{"compound": "RuO2(ads) → RuO(ads) + O(ads) on Al-terminated RuAl(100)", "method": "r2SCAN+rVV10//rev-vdW-DF2", "remark": "the same calculation in rev-vdW-DF2 missed its lab check; an earlier saddle may be higher; only an estimate, as no saddle converged", "activation energy from the adsorbed reactant [eV]": 0.90, "transition-state energy referenced to the vapour-phase reactant [eV]": -5.90}
{"compound": "amorphous WO3 with 4.1 OH per nm² (a model of tungsten's native oxide)", "system": "reaction O-H* + MoO2Cl2 → O-MoOCl2(OH)*, 1.46 nm² cell, gas at 10 Pa", "method": "transition-state theory on optB88-vdW//r2SCAN+rVV10", "remark": "r2SCAN+rVV10 missed its lab check on sticking probabilities; one patch of a glass that a learned potential made; the product can fall back, so it assumes a further step that takes 1 s; with estimated vibrations", "log10 of the net rate per site in s⁻¹ at 150 °C, ignoring competing reactions": -4.0, "log10 of the net rate per site in s⁻¹ at 250 °C, ignoring competing reactions": -5.9, "log10 of the net rate per site in s⁻¹ at 350 °C, ignoring competing reactions": -7.2, "log10 of the net rate per site in s⁻¹ at 450 °C, ignoring competing reactions": -8.1}
{"compound": "(110) surface of molybdenum with a 2×1 superstructure of oxygen in threefold hollows at half-monolayer coverage", "system": "C atom (in C2H6Al; bonded to 3 H and Al; one of 2 alike) of reacted AlMe3 (split into C2H6Al (on O) and CH3 (on Mo)), coverage 0.89 per nm²", "method": "PBEsol ΔSCF on r2SCAN+rVV10 geometries", "remark": "its lab check passed, but had no case like this; other products may be lower", "C 1s core-level binding energy relative to EF (calibrated against one experimental peak) [eV]": 283.31}
{"compound": "gas-phase reaction InHBr2 → InHBr + Br", "method": "a collision-limit estimate on CCSD(T)//PBE0-D3(BJ)", "remark": "not checked against measurements", "upper bound on log10(k∞/s⁻¹) at 200 °C": -19.8, "upper bound on log10(k∞/s⁻¹) at 300 °C": -13.4, "upper bound on log10(k∞/s⁻¹) at 400 °C": -9.0}
{"compound": "clean TiN(100)", "system": "O atom (in MoO2; bonded to Mo, and to Ti of the surface; one of 2 alike) of the adsorbed product of the step MoO2Cl* → MoO2* + Cl* (earlier: MoO2Cl2 dissociates at its bond to Cl), coverage 0.86 per nm²", "method": "r2SCAN ΔSCF on r2SCAN+rVV10 geometries", "remark": "its lab check passed, but had no case like this; the product may have lower forms", "O 1s core-level binding energy relative to EF (calibrated against one experimental peak) [eV]": 529.72}
{"compound": "t-Hf0.5Zr0.5O2 (101) slab in vacuum (P42/nmc, 6 cation layers)", "system": "indexed on a 3.6 × 3.6 × 5.2 Å cell, Hf and Zr in alternate planes, bare, doped with 1 Ti for Hf per 45 Å² cell, dopants in the second cation layer", "method": "LDA on r2SCAN+rVV10 geometries", "remark": "not checked against measurements", "dopant solution energy (rutile TiO2 consumed, monoclinic HfO2 formed) [eV per Ti]": 0.071, "Δ(E_vac,near − E_vac,far) on doping (faces near to and far from the dopants) [eV]": 0.05}
{"compound": "isolated neutral B–In atom pair", "system": "lowest electronic state found, relative to the separate atoms", "method": "scalar-relativistic Hartree-Fock", "remark": "not checked against measurements", "interaction energy at a separation of 0.125 Å [eV]": 11140.9, "interaction energy at a separation of 0.15 Å [eV]": 8116.7, "interaction energy at a separation of 0.2 Å [eV]": 4801.9, "interaction energy at a separation of 0.25 Å [eV]": 3030.5, "interaction energy at a separation of 0.3 Å [eV]": 1991.6, "interaction energy at a separation of 0.35 Å [eV]": 1364.5}
{"compound": "the gas-phase reaction SiH3(OSiMe3) → SiH3 + OSiMe3", "method": "a collision-limit estimate on PBE0-D3(BJ)", "remark": "not checked against measurements", "upper bound on log10(k∞/s⁻¹) at 200 °C": -37.7, "upper bound on log10(k∞/s⁻¹) at 300 °C": -27.8, "upper bound on log10(k∞/s⁻¹) at 400 °C": -20.9}
{"compound": "Y5Ir3", "space_group": "P63/mcm", "system": "r2SCAN structure", "method": "GGA-PBEsol", "remark": "the structure isn't fully relaxed", "vF (Fermi-surface average) [×10⁵ m/s]": 2.88}
{"compound": "reaction Rh(CH2CHCH2)3* + O* → Rh(CH2CHCH2)2* + CH2CHCH2O* on Rh(111) precovered with 5.7 CO per nm²", "system": "1.57 nm² cell", "method": "r2SCAN+rVV10//rev-vdW-DF2", "remark": "the same calculation in rev-vdW-DF2 missed its lab check on clean surfaces' barriers; the barrier may be too low, as DFT didn't follow the whole path; DFT didn't follow the whole path; the slab's lower magnetic state isn't used", "activation barrier from reactants adsorbed at infinite separation [eV]": 1.69, "reverse Ea relative to isolated adsorbed products [eV]": 3.33}
{"compound": "the aqueous equilibrium [Ga(NH3)4(H2O)2]³⁺ + NH3 ⇌ [Ga(NH3)5(H2O)]³⁺ + H2O", "method": "PBE0-D3(BJ)/SMD//B3LYP-D4 with no outer waters", "remark": "the same calculation in ωB97M-V/SMD missed its lab check; the method's mean absolute error on like measurements is 8.8 log units", "decadic logarithm of the complexation constant at 25 °C": 5.9}
{"compound": "near-interfacial V_O defect with one F atom added, a-HfO2 on a-In2O3", "system": "1.3 Å into the amorphous In2O3 from interface 1", "method": "r²SCAN", "remark": "one site in one model; a nearby site is lower; a lower state of another sort isn't counted; a lower structure may be missing; not checked against measurements", "EB, positive when bound, relative to interstitial F 5.8 Å deep in amorphous In2O3, EF = E_VBM of amorphous In2O3 [eV]": 0.17, "Eb(F) referenced to F interstitial 5.8 Å inside a-In2O3, bound > 0, EF = midgap of a-In2O3 [eV]": 1.11, "F dissociation energy to interstitial F 5.8 Å into a-In2O3, EF at the CBM of a-In2O3 [eV]": 1.11}
{"compound": "Σ7 (321)[-111] symmetric tilt grain boundary in fcc Au", "system": "pulled along its normal at 0 K with the lateral lattice held, 44-site bicrystal 5.1 Å across at its narrowest with boundaries 12 Å apart, 450 eV cutoff, strain counted from the clean bicrystal's length", "method": "r²SCAN", "distance between the Au-Au neighbours that the load stretches most (at 0% strain) [Å]": 3.00, "r_void (largest void, to the closest nucleus) at 0% applied strain [Å]": 2.3, "r_void (largest void, to the closest nucleus) at 18% applied strain [Å]": 2.9, "largest lateral slip between neighbouring atoms (at 18% strain) [Å]": 2.0}
{"compound": "gas-phase dissociation MoCl4(NEtMe)⁻ → MoCl4⁻ + NEtMe", "method": "ωB97M-V//ωB97X-D3(BJ)", "remark": "not checked against measurements", "dissociation energy D_0 [eV]": 2.47}
{"compound": "near-interface dangling-bond defect on a Si atom bonded to two other Si atoms and one O, in La-doped HfO2/SiO2 on (001) silicon", "system": "0.4 Å into the Si from interface 4, the lower (001) face of Si against SiO2", "method": "HSE", "remark": "one site in one model", "net magnetic moment (spin only) in charge state +1 [μ_B]": 0.00, "minimum bond length at the Si atom (Si–O bond), charge state +1 [Å]": 1.61, "IAO charge of the Si atom, charge state +1 [e]": 0.85}
{"compound": "CH3C(CH3)NCCH2/NiSi(111) with mixed Ni/Si termination", "method": "r2SCAN+rVV10//rev-vdW-DF2", "remark": "the same calculation in rev-vdW-DF2 missed its lab check", "formation energy relative to CH4(g), NH3(g) and H2(g) [eV]": 4.55}
{"compound": "Ti-substituted Pca2₁ ZrO2, 12.5% of cation sites", "system": "(001) film at -2% biaxial strain, one quasi-random Zr28Ti4O64 cell", "method": "LDA", "remark": "not checked against measurements", "calculated energy gap (counting any defect levels) [eV]": 3.00}
{"compound": "2×1-reconstructed silicon (001) surface passivated with hydrogen", "system": "reaction SiH3CH3(g) + H* → SiH2CH3* + H2(g) (exchange with a surface group; the two bonds swap partners) at a surface Ge atom next to Si, 2.36 nm² cell", "method": "HSE06-D3(BJ)//r2SCAN+rVV10 with a CCSD(T) cluster correction", "remark": "not checked against measurements", "activation energy from the adsorbed state [eV]": 2.40, "barrier height measured from the separated reactants [eV]": 2.08, "overall ΔE‡ including the desorption step (greatest rise from any state to any that follows it) [eV]": 2.40}
{"compound": "a 2-atom Re cluster on monolayer WSe2", "system": "lowest heaped or upright form", "method": "r2SCAN+rVV10", "shortest Re-Re distance in the cluster [Å]": 2.15, "nearest-neighbour distance to surface Se [Å]": 2.45, "net Bader charge of the cluster [e]": 0.34, "total Hirshfeld spin moment of the cluster [μ_B]": 2.1, "adhesion energy relative to the free cluster frozen in its supported geometry (positive = bound) [eV]": 2.27}
{"compound": "wurtzite Ga0.75Sc0.25N with Al on 33.3% of the cation sites", "system": "stress-free, one quasi-random Ga20Al16Sc12N48 cell", "method": "HSE", "remark": "not checked against measurements", "basal-plane static dielectric constant at fixed strain": 9.53, "static dielectric tensor component ε33 at fixed strain": 12.07}
{"compound": "octamethylcyclotetrasiloxane adsorbed on hydroxylated α-Al2O3(0001), with 15.3 bridging OH per nm²", "system": "coverage 0.73 per nm², intact", "method": "r2SCAN+rVV10", "net atoms-in-molecules (Bader) charge on the adsorbate [e]": -0.01, "vacuum energy level shift on adsorption [eV]": -0.14}
{"compound": "gaseous CrH", "system": "name: chromium monohydride", "method": "ωB97M-V//ωB97X-D3(BJ)", "multiplicity of the electronic ground state": 6}
{"compound": "near-interfacial V_O defect with one N atom added, a-SiO2 on a-InGaZnO4", "system": "1.3 Å into the amorphous InGaZnO4 from interface 1", "method": "HISS", "remark": "one site in one model; shallow levels aren't counted; the passivant doesn't stay bonded at the defect; includes a wider rearrangement of the stack", "lowest-formation-energy charge state with the Fermi level at the valence band edge of amorphous InGaZnO4 [e]": 4, "stable charge state at the CBM of amorphous InGaZnO4 [e]": -1}
{"compound": "NbReSi (niobium rhenium silicide)", "space_group": "Ima2, orthorhombic", "system": "r2SCAN structure, axes c < a < b", "method": "HSE", "vF (Fermi-surface average) [×10⁵ m/s]": 3.68}
{"compound": "SiO2(101) (α-cristobalite, 4.9 single silanols/nm²)", "system": "band of the bend of OH bonded to Si (mixed with the motion of the slab's own bonds; Si-O stretch of OH bonded to Si; 2 modes per cell) at the reacting site before the step O-H* + SiH2I2 → O-SiH2I* + HI, 1.6 nm² cell", "method": "GGA-PBEsol", "remark": "not checked against measurements", "surface-normal component of the infrared intensity per cell [km/mol]": 11}
{"compound": "Si(001)(2×1)-H", "system": "band of the bend of H bonded to Ge and Si (mixed with the bend of GeH bonded to two Si; the lower in wavenumber of 2 such; one mode per cell) at the reacting site after the step H* + H* → H2(g) (with both atoms from the first of two neighbouring top atoms that aren't dimerised (SiH-H and GeH-H); each site atom also has an outer H), 2.4 nm² cell", "method": "r2SCAN+rVV10", "remark": "the product may have lower forms", "harmonic wavenumber [1/cm]": 601, "harmonic frequency of the deuterated isotopologue (D replacing H) [1/cm]": 429}
{"compound": "monoclinic (P21/c) ZrO2 with Gd on 3.12% of the cation sites and Ta on 3.12% of the cation sites", "system": "stress-free, one quasi-random Zr30GdTaO64 cell", "method": "r2SCAN+rVV10", "remark": "not checked against measurements", "Hill bulk modulus, BH [GPa]": 164, "Hill shear modulus, GH [GPa]": 92}
{"compound": "near-interfacial V_O defect with one N atom added, a-HfO2 on a-InGa3Zn2O8", "system": "0.1 Å into the amorphous HfO2 from interface 2", "method": "TASK", "remark": "one site in one model; a metastable level in HSE06; the glass itself may hold the carrier; includes a wider rearrangement of the stack; the same calculation in HSE06 missed its lab check", "+1/0 CTL referenced to the VBM of amorphous InGa3Zn2O8 [eV]": 1.76}
{"compound": "amorphous WSi2", "system": "without spin", "method": "r²SCAN", "remark": "a learned potential made the glass", "average atomic charge of Si (Bader partitioning) [e]": -0.10, "average atomic charge of W (Bader partitioning) [e]": 0.20}
{"compound": "zinc monoxide (ZnO)", "space_group": "P63mc, hexagonal", "system": "four-layer cubic inclusion on (0001), both faces together", "method": "r²SCAN", "dilatation normal to the fault plane [Å]": 0.049, "electron potential-energy step across the fault, towards the cation face [eV]": -0.332}
{"compound": "[MnCl2(H2O)4]+ (solvent: water)", "system": "octahedral, quintet", "method": "ωB97M-V/SMD//B3LYP-D4 with no outer waters", "WBO(Mn–Cl)": 0.58, "Wiberg index of the manganese–water bond": 0.22}
{"compound": "Nb-substituted 2H-WS2 (P63/mmc, 12.5% of the W sublattice, 2.3×10²¹ dopants/cm³)", "system": "bulk layered crystal, periodic array of neutral dopants, at the undoped r2SCAN+rVV10 lattice, no spin-orbit coupling", "method": "r2SCAN on r2SCAN+rVV10 geometries", "remark": "not checked against measurements", "distance of EF below the VB edge (undoped host, equal number of holes, jellium countercharge) [eV]": 0.725}